Task: estimate the rev-vdW-DF2 result for Al4SrBa (space group No. 44).
Answer: density of states within about 0.2 eV of the Fermi level 0.170 states/eV per atom

Q: What does DFT-LDA give for AgCuN2C2O2 (space group No. 12)?
A: The volume is 13.4 Å³ per atom.